{"formula": "Y2Al3In3N8", "sg": "R-3m", "xc": "PBE", "remark": "doubtful: it includes the strain energy of another functional's geometry", "ΔE_mix vs. R-3m YIn3N4 and R-3m YAl3N4 [meV per atom]": 73.42}